Calculated properties

MgBeS4 (space group P2_1/c) / PET-OMAD-S (machine-learned potential) / volume: 16 Å³ per atom
NbSbBr (space group P3m1), +0.5% biaxial strain in the (0001) plane / r2SCAN+rVV10 / density of states within about 0.2 eV of the Fermi level: 0.663 states/eV per atom / mean Fermi velocity: 3.671 10⁵ m/s
PtPdSi2 (space group Pmc2_1) / MS2 / density of states within about 0.2 eV of the Fermi level: 0.246 states/eV per atom
Pb2HfSnO6 (space group P4/mmm) / HSE06 / theoretical band gap: 3.6 eV